Simulation summary

compound & space group & system & theory & remark & result \\
\hline
BeZnI4 & C2, monoclinic & Te substituting for I, substituted fraction x = 1/24 & r2SCAN+D4 & - & net spin magnetisation per cell 1 Bohr magnetons; maximum local spin moment 0.388 Bohr magnetons \\
chalcopyrite zinc tin arsenide & - & Ta substituting for Sn, substituted fraction x = 1/8 & r2SCAN & - & net spin magnetisation per cell 1 Bohr magnetons; maximum local spin moment 0.560 Bohr magnetons \\
CoAlCl6 & - & Zn substituting for Co in a sheet, substituted fraction x = 1/4 & HSE06 & - & net spin magnetisation per cell 1 Bohr magnetons; maximum local spin moment 0.127 Bohr magnetons \\
Zn2CrAl3O8 & R-3m, rhombohedral & neutral Zn-on-Al antisite defect, 28-atom supercell & LDA+U & - & net spin magnetisation per cell 5 Bohr magnetons; maximum local spin moment 2.665 Bohr magnetons \\
Ga3VO7 & R3m, rhombohedral & Ge substituting for Ga, substituted fraction x = 1/9 & MGGAC & - & net spin magnetisation per cell 0.980 Bohr magnetons; maximum local spin moment 0.950 Bohr magnetons \\
Cs2MnCl6 & Fm-3m, cubic & neutral interstitial Mn, 36-atom supercell & r2SCAN+rVV10 & - & net spin magnetisation per cell 19 Bohr magnetons; maximum local spin moment 4.168 Bohr magnetons \\
CdZn7O8 & P3m1, trigonal & neutral vacant Zn site (site 6 of 7), 64-atom supercell & MS0 & doubtful: the moment doesn't fit the electron count, so bands are partly filled on this k-mesh & net spin magnetisation per cell 1.728 Bohr magnetons; maximum local spin moment 0.366 Bohr magnetons \\
Cu3Au-type Pt3In & - & Fe substituting for In, substituted fraction x = 1/8 & AM05+SOC & doubtful & net spin magnetisation per cell 4.603 Bohr magnetons \\
K2LaO6At & Fm-3m, cubic & Se substituting for At, substituted fraction x = 1/4 & TASK & - & net spin magnetisation per cell 1 Bohr magnetons; maximum local spin moment 0.151 Bohr magnetons \\
RhCo3Sb12 & R-3, rhombohedral & neutral Co-on-Sb antisite defect (next to 2 Co), 32-atom supercell & r2SCAN+rVV10 & - & net spin magnetisation per cell 2 Bohr magnetons; maximum local spin moment 2.086 Bohr magnetons \\
LaAlSe3 & C2/m & As substituting for Se (next to 2 Al), 1 in 18 & r2SCAN+D3(BJ) & - & net spin magnetisation per cell 1 Bohr magnetons; maximum local spin moment 0.310 Bohr magnetons \\
InGa5AsSb5 & P3m1, trigonal & neutral Sb-on-Ga antisite defect (site 5 of 5), 36-atom supercell & r2SCAN & doubtful & net spin magnetisation per cell 0.222 Bohr magnetons; maximum local spin moment 0.030 Bohr magnetons \\
Sc5Al3N8 & P4mm, tetragonal & neutral vacant Al site (site 2 of 2), 32-atom supercell & r2SCAN+D3(BJ) & doubtful: the moment doesn't fit the electron count, so bands are partly filled on this k-mesh & net spin magnetisation per cell 2.482 Bohr magnetons; maximum local spin moment 0.609 Bohr magnetons \\
PdSe6Cl2 & P2_1/c, monoclinic & As substituting for Se (site 1 of 3), substituted fraction x = 1/24 & r2SCAN & - & net spin magnetisation per cell 1 Bohr magnetons; maximum local spin moment 0.405 Bohr magnetons \\
InGaP2 & P3m1 & neutral P vacancy (next to 3 Ga and 1 In), 36-atom cell & PBEsol & doubtful & net spin magnetisation per cell 0.249 Bohr magnetons; maximum local spin moment 0.013 Bohr magnetons \\
CuAu-ordered copper indium sulfide & - & Cr substituting for In, substituted fraction x = 1/8 & PBEsol & - & net spin magnetisation per cell 2.926 Bohr magnetons; maximum local spin moment 2.713 Bohr magnetons \\
TiTa3O6 & R-3 & neutral Ta interstitial, 40-atom cell & PBEsol & - & net spin magnetisation per cell 0.998 Bohr magnetons; maximum local spin moment 0.188 Bohr magnetons \\
Al2PAs & P1, triclinic & neutral H interstitial defect, 32-atom supercell & LDA & doubtful & net spin magnetisation per cell 0.136 Bohr magnetons; maximum local spin moment 0.009 Bohr magnetons \\
MgZn7O8 & Cm, monoclinic & neutral vacant Zn site (site 5 of 7), 32-atom supercell & LDA & doubtful: the moment doesn't fit the electron count, so bands are partly filled on this k-mesh & net spin magnetisation per cell 1.812 Bohr magnetons; maximum local spin moment 0.411 Bohr magnetons \\
BaFe2B2O7 & R32, rhombohedral & S substituting for O (2-fold site), substituted fraction x = 1/28 & r2SCAN+rVV10 & not the ground state & net spin magnetisation per cell 40 Bohr magnetons; maximum local spin moment 3.866 Bohr magnetons \\
W3MoS4Se2Te2 & P3m1, trigonal & Cl substituting for S (site 4 of 4), substituted fraction x = 1/16 & r2SCAN+D3(BJ) & doubtful & net spin magnetisation per cell 0.025 Bohr magnetons; maximum local spin moment 0.034 Bohr magnetons \\
CsNaC2 & Pbcm, orthorhombic & neutral vacant Na site, 32-atom supercell & r2SCAN+D3(BJ) & - & net spin magnetisation per cell 1 Bohr magnetons; maximum local spin moment 0.041 Bohr magnetons \\
Li2HfTeO6 & R3, rhombohedral & neutral vacant Hf site, 70-atom supercell & PBEsol & - & net spin magnetisation per cell 4 Bohr magnetons; maximum local spin moment 0.493 Bohr magnetons \\
magnesium cobalt hydride & P4/nmm, tetragonal & neutral Mg-on-Co antisite defect, 32-atom supercell & LDA & doubtful & net spin magnetisation per cell 0.000 Bohr magnetons; maximum local spin moment 0.000 Bohr magnetons \\